DFT results

| Crystal | Space group | Functional | Remark | Enthalpy of formation [eV atom⁻¹] |
|---|---|---|---|---|
| Sn2LaPt | Cmcm | BEEF-vdW | - | -0.8 |
| Ni₃Ba₂Sb₂O₂ | I4/mmm, No. 139 | rMS-RPBEl | doubtful: it includes the strain energy of another functional's geometry | -1.0 |
| ZnCu₂Pb₂O₂S₂ | I4/mmm, No. 139 | DFT (PBEsol) | - | -0.7 |
| ordered Cd₀.₂Zn₀.₈Se | I4̄m2, No. 119 | DFT (PBEsol) | - | -0.6 |
| GeSe₃ | P2₁/m, No. 11 | HSE06 hybrid DFT | doubtful: it includes the strain energy of another functional's geometry | 0.0 |
| C₆F₄Br₂ | P2₁/c, No. 14 | HSE06+D3(BJ) | doubtful: it includes the strain energy of another functional's geometry | -0.6 |
| Cu2Ge3 | P63/mmc | HSE06 hybrid DFT | - | 0.2 |
| PbAl₂MnO₆ | R3, No. 146 | DFT-LDA | not the ground state; doubtful: it includes the strain energy of another functional's geometry | -2.4 |
| Sn₄C₂AsSe | P6̄m2, No. 187 | r²SCAN+rVV10 | - | 0.6 |
| C4N5Te3 | P-1 | vdW-DF2 | doubtful: it includes the strain energy of another functional's geometry | 0.6 |
| ordered Sn₂Ge₂H₃Cl₅ | P1̄, No. 2 | r²SCAN+D3(BJ) | - | -0.5 |
| ZnHg₂BeTe₄ | P4̄m2, No. 115 | DFT-LDA | doubtful: it includes the strain energy of another functional's geometry | -0.2 |